Simulation summary

| crystal | space group | case | functional | result | experimental value |
|---|---|---|---|---|---|
| ilmenite cadmium metastannate | R-3, #148 | S_O, 1/24 substitution | HSE06 | theoretical widest gap in the density of states around E_F 2.170 eV; theoretical energy gap between occupied and unoccupied states 2.170 eV | undoped CdSnO3 (ilmenite, R-3): band gap 3.07 eV |
| Ba5Ga2Sb | Fmmm | - | r2SCAN | average DOS within approximately ±0.4 eV of the Fermi level 0.859 states/eV per atom | - |
| Mo₄Ta | I4/mmm, #139 | neutral Oᵢ, Ta-rich environment, 25 atoms per supercell | r2SCAN | E_form -0.7 eV | - |
| (001) GaZn₈Ag₂ surface | C2/m, #12 | film thickness 19.0 Å | r2SCAN | average DOS within approximately ±0.2 eV of the Fermi level 0.259 states/eV per atom | - |